DFT results

We ran LC-ωPBE on CaMgCu4Si2Se6Te2 (Cm) (remark: doubtful: it includes the strain energy of another functional's geometry) and found that its alloy formation enthalpy from the Cm parent compounds MgCu<sub>2</sub>SiSe<sub>3</sub>Te and CaCu<sub>2</sub>SiSe<sub>3</sub>Te is 16.71 meV atom⁻¹.